* Cd2B2O5 in P-1: r²SCAN per-atom electron population of the occupied Cd(4d) states 9.9, normalized first moment of the occupied Cd 4d projected density of states about the VBM -6.06 eV, per-atom electron population of the occupied B(2p) states 1.1, normalized first moment of the occupied B 2p projected density of states about the VBM -4.64 eV, per-atom electron population of the occupied O(2p) states 5.1, normalized first moment of the occupied O 2p projected density of states about the VBM -2.88 eV